Calculated properties

Task: estimate the r2SCAN+D3(BJ)-ATM result for ordered Mg0.5Cd0.25Zn0.25S [Amm2].
Answer: ε∞ (isotropic average) 4.541 and long-wavelength index of refraction (isotropic average) 2.131

Q: What does GGA-PBEsol give for Rb2AuCl [R3m]?
A: The c13 is 10.09 GPa, the c33 is 27.98 GPa, the c44 is 9.25 GPa, the ν (Hill average) is 0.314, the longitudinal acoustic velocity (polycrystalline average) is 2.173 km/s and the polycrystalline transverse sound velocity is 1.131 km/s.

Q: What does r2SCAN+D3(BJ) give for Hf2V3Pt [R-3m] (-0.75% uniaxial strain along [0001])?
A: The theoretical Eg is 0.00 eV.

Q: What does HISS+SOC give for SbSeCl [C2/m] (+2% biaxial strain in the (100) plane)?
A: The theoretical minimum vertical band gap is 2.110 eV.